{"compound": "Mn3(PO4)2 (manganous phosphate)", "space_group": "P-1", "method": "r2SCAN+U", "mean electron mass [electron masses]": 0.57}
{"compound": "MnGeF4", "space_group": "Pmn21", "method": "r2SCAN+U", "mean electron mass [electron masses]": 0.92}